{"formula": "In3GaAl2Sb6", "sg": "P-4m2", "case": "+1% (001) biaxial strain", "xc": "GGA-PBEsol", "remark": "without LO-TO splitting", "highest zone-center phonon frequency [cm-1]": 308}
{"formula": "Sr2OCl2", "sg": "Cmmm", "case": "at the lattice parameters of Sr2OBr2", "xc": "GGA-PBEsol", "calculated smallest direct gap [eV]": 3.564}
{"formula": "BiSbI6", "case": "nanosheet, uniaxial strain of +1% parallel to the shortest primitive vector", "xc": "GGA-PBE", "ionization energy [eV]": 6.36}
{"formula": "Tb8Gd4Co5Bi", "sg": "Immm", "xc": "PBE+U", "volume [Å³/atom]": 25.2}